Task: estimate the GGA-PBEsol result for the Fe-Ir compound FeIr7 (Fm-3m, #225).
Answer: lattice parameter a 7.608 angstrom

Q: What does r2SCAN+rVV10 give for Fe at the Mn position in yttrium manganese nickel phosphide Y2MnNi4P3 (P-4m2, #115) (1 in 4)?
A: The mean density of states in a window of roughly ±0.4 eV centred on EF is 0.529 states/eV per atom, the degree of spin polarisation around EF is -3.08 %, the total magnetization of the cell is 14.68 μB and the maximum local spin moment is 3.526 μB.

Task: estimate the r²SCAN result for Ti4SiC2Sb (P-6m2, #187).
Answer: lattice parameter a 3.142 angstrom and unit-cell edge length c 12.99 angstrom

Task: estimate the r²SCAN result for Sn at the Ga position in gallium selenide Ga2Se5 (I4/m, #87) (1 in 8).
Answer: total magnetization of the cell 1 μB and maximum local spin moment 0.147 μB

Task: estimate the LDA result for LaYO3 (C2/m) (remark: doubtful: it includes the strain energy of another functional's geometry).
Answer: mixing enthalpy with respect to P-3m1 La2O3 and P-3m1 Y2O3 27.73 meV per atom

Q: What does r2SCAN+D3(BJ) give for the (110) surface of SrCa4S5 (C2/m) (11.4 Å film)?
A: The surface formation energy is 1.32 J/m².

Q: What does GGA-PBEsol give for the zinc cadmium mercury telluride Zn2CdHgTe4 (I-42m, #121)?
A: The electron band mass is 0.04 m0.

Q: What does HSE give for the (001) surface of Pd2In (Pnma) (4.1 Å film) (remark: doubtful: it includes the strain energy of another functional's geometry)?
A: The surface formation energy is 1.30 J/m².

Task: estimate the r2SCAN+rVV10 result for neutral Fe on the Pd site in Fe-Pd compound FePd3 (P63/mmc, #194) (24-atom cell).
Answer: mean density of states in a window of roughly ±0.4 eV centred on EF 0.633 states/eV per atom, degree of spin polarisation around EF -49.41 %, total magnetization of the cell 28.75 μB and maximum local spin moment 3.574 μB

Q: What does HSE give for Br at the S position in tolovkite (IrSbS) (1 in 8) (remark: doubtful: it includes the strain energy of another functional's geometry)?
A: The energy of substitution is 2.45 eV.

Task: estimate the PET-OMAD-S (machine-learned potential) result for the (110) facet of gold gallium antimonide Au8Ga2Sb (C2/m, #12) (3.7 Å film).
Answer: surface formation energy 0.87 J/m²

Task: estimate the r²SCAN result for Be substituting for N in SiN2 (Pa-3) (1 in 32).
Answer: total magnetization of the cell 1 μB and maximum local spin moment 0.084 μB

Task: estimate the r²SCAN result for Al at the Mn position in Heusler Co2MnGa (Fm-3m, #225) (1 in 8).
Answer: energy of substitution -0.26 eV

Task: estimate the HSE result for Ba at the K position in Cs-K-Mg-Pb compound CsKMgPb (Ama2, #40) (1 in 8).
Answer: energy of substitution -0.45 eV

Task: estimate the MS-PBEl result for the Ta-Ir-Cu-Ni compound TaIrCuNi3 (R3m, #160).
Answer: heat of formation -0.24 eV/atom

Q: What does GGA-PBEsol give for Y3IrAg2 (P-3m1)?
A: The mean atomic volume is 21.5 Å³/atom.

Task: estimate the r2SCAN+rVV10 result for the scandium indium telluride ScInTe3 (Cmc21, #36).
Answer: hole effective mass (harmonic mean over directions) 0.402 m0

Task: estimate the r²SCAN result for the (101) facet of niobium silicide Nb2Si (I4/mcm, #140) (5.9 Å film).
Answer: mean density of states in a window of roughly ±0.2 eV centred on EF 0.811 states/eV per atom

Task: estimate the AM05 result for HfTaSi (P4/mbm).
Answer: heat of formation -0.73 eV/atom

Q: What does GGA-PBEsol give for the Ta-Ni-Rh compound Ta2NiRh3 (C2, #5)?
A: The heat of formation is -0.39 eV/atom.

Q: What does r²SCAN give for the La-Rh-Zn compound La6RhZn2 (P-62m, #189)?
A: The mean density of states in a window of roughly ±0.4 eV centred on EF is 1.198 states/eV per atom.

Q: What does GGA-PBEsol give for BaAsF (Cmcm, #63)?
A: The min. optical phonon freq. at Γ (imag. as negative) is 79.24 cm⁻¹.

Task: estimate the r²SCAN result for the (001) surface of CaBiO2Cl (P21/m) (14.9 Å film).
Answer: surface formation energy 0.74 J/m²

Q: What does HSE06+D3 give for a 2D sheet of Ge2PtS2Te2 (C2/m, #12) (1 layer)?
A: The electron affinity is 4.69 eV.